LAK with a full core hole on r²SCAN geometries predicts that an O atom (neighbours Ga at 1.93 Å (which has 4 O), In at 2.04 Å (4 O), In at 2.20 Å (5 O), In at 2.50 Å (5 O); 2.03 Å from the defect) at an O vacancy (charge +2; the missing O was bonded to 1 In, 1 Ga and 1 Zn; nearest metals Ga at 2.1 Å, Zn at 2.1 Å, In at 2.2 Å, Ga at 3.1 Å and Ga at 3.3 Å) in a-InGaZnO (In:Ga:Zn = 3:2:1) (spectral broadening 1 eV, measured ZnO peak used as the energy calibration standard) (remark: such values missed their lab check; a learned potential made the glass) has an onset of the O K-edge absorption (where the cross-section reaches 0.25 Mb) of 532.00 eV, a centroid of the O K-edge absorption (over 528 to 548 eV) of 538.58 eV, a peak energy of the O K-edge absorption (1st of 2 peaks) of 533.4 eV and a peak energy of the O K-edge absorption (2nd of 2 peaks) of 537.4 eV.